Computed values

formula	case	method	remark	result
Si(100)-(2×1):F with one F on each dimer atom	etch step (*Ge)2SiF2 + HF(g) → (*Ge)SiF3 + *GeH (HF breaking the Si-Ge back bond; once the site has reacted with 1 F2; Ge in place of two of the site's Si neighbours), 1.18 nm² slab cell	transition-state theory on rev-vdW-DF2//r2SCAN+rVV10	r2SCAN+rVV10 missed its lab check on barriers	log10 r (r in s⁻¹ per free site) from the gas phase at 1 Torr, 25 °C -13.0; log10 r (r in s⁻¹ per free site) from the gas phase at 1 Torr, 250 °C -6.3; log10 r (r in s⁻¹ per free site) from the gas phase at 1 Torr, 600 °C -2.6; log10(k/s⁻¹) from the adsorbed state at 25 °C -7.4; log10(k/s⁻¹) from the adsorbed state at 250 °C 1.0
(101) surface of α-cristobalite SiO2 with a single-silanol density of 4.9 nm⁻²	etch step (*O)3ZrF + HF(g) → (*O)2ZrF2···*OH (HF adding across the Zr-O back bond; Zr in place of the reacting Si atom), A_cell = 1.63 nm²	transition-state theory on HSE06-D3(BJ)//r2SCAN+rVV10 with a ωB97M-V cluster correction	r2SCAN+rVV10 missed its lab check on barriers; a lower path may exist	log₁₀ of the barrier-crossing rate (s⁻¹ per free site) from the gas phase at 600 °C and 1 Torr 4.7